DFT results

cubic Hf₆PbSn [Pm-3] was studied in GGA-PBEsol, where its density equals 13.63 g/cm³ and its states at Fermi level equals 1.32 per eV per atom.
monoclinic MgHf₃S₆ [C2/m] was studied in GGA-PBEsol, where its density equals 6.25 g/cm³ and its states at Fermi level equals 0.33 per eV per atom.
Within r2SCANh, trigonal Tl₂CdAs₂Te₅ [P3m1] is found to have an energy of formation of -0.2 eV/atom.
trigonal Li₄Mg₂ON₂ [P-3m1] (gap: HSE06, wavelength: 589, thickness: 500) was studied in r2SCAN with independent particles and HSE06's gap, at 589 nm, where its refractive index at 589 nm equals 1.98 and its birefringence at 589 nm equals 0.011.
monoclinic NH₄Na₂I₃ [Cm] was studied in r2SCAN+rVV10 (remark: without LO-TO splitting), where its top optical phonon equals 3492 cm-1.
Within r²SCAN, orthorhombic CrNbO₄ (chromium niobate) [Cmmm] is found to have a density of 5.34 g/cm³ and a cohesive energy of 6.23 eV/atom.
tetragonal CaMgTi₂O₆ [P4₂/nmc] was studied in r²SCAN, where its energy of formation equals -3.3 eV/atom.
Within r2SCAN+rVV10, Na2HfSe3 [P-31m] is found to have a net moment of 0.0 μB/atom.